compound; space group; case; functional; remark; result
Mg3Ge2; P43212; -; TM; doubtful: it includes the strain energy of another functional's geometry; formation enthalpy -0.2 eV atom⁻¹
Si2C(010) slab; P2/m; slab thickness = 7.7 Å; BLYP; -; electronic DOS in a window of about ±0.2 eV centered on the Fermi energy 0.290 states/eV per atom
perovskite SrSnO3; Pnma; In at the Sn position (In_Sn), with 12.5% indium; r2SCAN; -; "lattice parameter a 5.751 Å; cell length b 8.116 Å; c-axis lattice parameter 5.744 Å; mean dopant–neighbour distance over the 6 closest atoms 2.135 Å; change in cell volume per atom 1.124 %"
ZnSnPSb; Cc; -; PBEsol; -; cell volume per atom 26 Å3/atom
Hf2AgPdCu2; I4/mmm; -; r2SCAN; -; cell volume per atom 16 Å3/atom
Ag8P; I4/mmm; -; PET-OMat-S (machine-learned potential); -; cell volume per atom 18 Å3/atom
Bi4Sb2SeTe8; -; Cd at the Sb position (Cd_Sb) in a sheet, 1 out of 4; MVS; doubtful; WF 5.5 eV
CaRuBN(100) slab; P4/nmm; slab thickness = 7.1 Å; r2SCAN; -; WF 3.6 eV
Y5NiPb3; P63/mcm; neutral Ni vacancy, 36-atom cell, from the pure elements; HSE06; doubtful: it includes the strain energy of another functional's geometry; E_f 0.2 eV
Yb2OS2(010) slab; P21/c; slab thickness = 13.4 Å; GAM; doubtful: it includes the strain energy of another functional's geometry; surface energy γ 1.0 J m-2
K2SCl6; C2/m; -; HSE06; -; "calculated largest spacing between adjacent energy levels near the Fermi level 2.725 eV; calculated gap between the highest occupied and lowest unoccupied levels 2.725 eV"
MgZn2S3; P63mc; -; DSH; -; "calculated largest spacing between adjacent energy levels near the Fermi level 4.386 eV; calculated gap between the highest occupied and lowest unoccupied levels 4.386 eV"
TiSi3C4; Cm; -; PET-OMat-S+D3(BJ) (machine-learned potential); without LO-TO splitting; highest-frequency Γ mode without LO–TO splitting 817 cm^-1
La2AgGa10; C2/m; Zn at the Ga position (Zn_Ga) (site 1 of 4), 1 out of 40; PBEsol; -; energy of substitution 0.0 eV
Rb2Co2NiS4; Fmmm; (110) surface, 4.9 Å film; vdW-DF2; doubtful: it includes the strain energy of another functional's geometry; surface energy γ 0.6 J m-2
Cs2K2NiO4; Cm; -; r2SCAN; -; net magnetic moment μ 0.2 μB/atom